First-principles data

compound  system  theory  remark  log10 of the rate constant (s⁻¹) for reaction from the adsorbed state at 300 °C  log10 of the rate constant (s⁻¹) for reaction from the adsorbed state at 400 °C
SiO₂(101) (α-cristobalite, 4.9 single silanols/nm²)  reaction O-WF5* + AcOH → O-WF4(OAc)* + HF (co-reactant's ligand exchange; following O-H* + WF6 → O-WF5* + HF; the grafted W is bonded to one O of the surface), 1.63 nm² cell  transition-state theory on HSE06-D3(BJ)//r2SCAN+rVV10 with a ωB97M-V cluster correction  r2SCAN+rVV10 missed its lab check on barriers; a lower path may exist  1.4  2.9